DFT results

r2SCAN+rVV10 predicts that Ag(BF₄)F (space group P4/n) has a density of 4.15 g/cc, a ΔE vs. competing phases of -37 meV/atom and a cohesive energy Ec of 4.29 eV per atom.
DFT (r2SCAN) predicts that Cr₅B₄ (space group Pmmn) has a density of 6.43 g/cc, a ΔE vs. competing phases of 17 meV/atom, a cohesive energy Ec of 5.05 eV per atom and a density of states at the Fermi level of 0.51 per eV per atom.
DFT (r2SCAN) gives Y₃NiHfN₅ (space group C2/m) a density of 7.52 g/cc, a ΔE vs. competing phases of 42 meV/atom and a cohesive energy Ec of 6.31 eV per atom.
DFT (r2SCAN) gives U₃N₅ (space group Fdd2) a density of 11.46 g/cc, a ΔE vs. competing phases of 26 meV/atom and a cohesive energy Ec of 6.68 eV per atom.
MS2 predicts that Y₃Cu₄ (space group Immm) has a density of 6.17 g/cc and a density of states at the Fermi level of 0.76 per eV per atom.
DFT (r2SCAN) predicts that SrLa3SbSe4 (space group P-1) has a density of 5.04 g/cc, a ΔE vs. competing phases of 88 meV/atom and a cohesive energy Ec of 5.01 eV per atom.
DFT (PBEsol) gives Hf2Ni9Sn (space group P4/mmm) a density of 11.17 g/cc, a ΔE vs. competing phases of 5 meV/atom and a density of states at the Fermi level of 0.15 per eV per atom.
DFT (r2SCAN) gives Sc5MgSi (space group Cm) a density of 2.90 g/cc, a ΔE vs. competing phases of 134 meV/atom, a cohesive energy Ec of 3.97 eV per atom and a density of states at the Fermi level of 0.79 per eV per atom.
DFT (r2SCAN) predicts that ErNi₄B (space group P6/mmm) has a density of 9.57 g/cc, a ΔE vs. competing phases of -22 meV/atom and a density of states at the Fermi level of 0.37 per eV per atom.
revTPSS predicts that MoMn₄OsZn₂C (space group Pmmm) has a density of 9.86 g/cc and a density of states at the Fermi level of 0.75 per eV per atom.
DFT (r2SCAN) predicts that SrTiO₂(TeO₃) (space group P2₁/c) has a density of 5.34 g/cc, a ΔE vs. competing phases of 64 meV/atom and a cohesive energy Ec of 5.38 eV per atom.
DFT (r2SCAN) predicts that SrPt2 (space group Fd-3m) has a density of 13.27 g/cc, a ΔE vs. competing phases of -74 meV/atom, a cohesive energy Ec of 5.33 eV per atom and a density of states at the Fermi level of 0.67 per eV per atom. Measurements on SrPt2 (Fd-3m) find a density of 13.65 g/cm³ (Cu2Mg type (C15)).
DFT (r2SCAN) predicts that Y4Zr3O12 (space group P-1) has a density of 5.41 g/cc, a ΔE vs. competing phases of -13 meV/atom and a cohesive energy Ec of 7.40 eV per atom.
r2SCAN+U gives Co₂O(PO₄) (space group C2/c) a density of 4.39 g/cc and a ΔE vs. competing phases of 20 meV/atom.
r2SCAN+rVV10 gives Al₂MoTe₄ (space group R3̄) a density of 5.01 g/cc, a ΔE vs. competing phases of 121 meV/atom and a cohesive energy Ec of 3.69 eV per atom.
DFT (r2SCAN) predicts that Cd4O3Te (space group P-43m) has a density of 6.54 g/cc, a ΔE vs. competing phases of 226 meV/atom, a cohesive energy Ec of 2.74 eV per atom and a density of states at the Fermi level of 0.03 per eV per atom.
r2SCAN+rVV10 gives HfSiF₈ (space group P4̄) a density of 3.99 g/cc, a ΔE vs. competing phases of 62 meV/atom and a cohesive energy Ec of 5.56 eV per atom.
r2SCAN+rVV10 gives MgCr2ZrTe5 (space group P3m1) a density of 5.97 g/cc, a ΔE vs. competing phases of 35 meV/atom and a cohesive energy Ec of 3.81 eV per atom.
DFT (r2SCAN) gives Sc₂TiAl (space group P6₃/mcm) a density of 3.42 g/cc, a ΔE vs. competing phases of 47 meV/atom, a cohesive energy Ec of 4.33 eV per atom and a density of states at the Fermi level of 0.91 per eV per atom.
DFT (r2SCAN) gives ZrNbWN₅ (space group Cmc2₁) a density of 6.89 g/cc and a cohesive energy Ec of 6.54 eV per atom.
r2SCAN+U gives Mn₂VF₆ (space group P3̄1m) a density of 4.02 g/cc and a ΔE vs. competing phases of 38 meV/atom.
r2SCAN+rVV10 gives MnTaNb₂S₆ (space group P6₃/mcm) a density of 5.62 g/cc, a ΔE vs. competing phases of 0 meV/atom, a cohesive energy Ec of 5.71 eV per atom and a density of states at the Fermi level of 0.31 per eV per atom.
r2SCAN+rVV10 gives Ni₄Co₃V₉B₁₈N₁₈Cl₃₂ (space group Cm) a density of 2.96 g/cc, a ΔE vs. competing phases of 23 meV/atom and a cohesive energy Ec of 5.24 eV per atom.
r2SCAN+rVV10 predicts that RhVS₄ (space group P4₁22) has a density of 4.34 g/cc, a cohesive energy Ec of 4.55 eV per atom and a density of states at the Fermi level of 0.147 per eV per atom.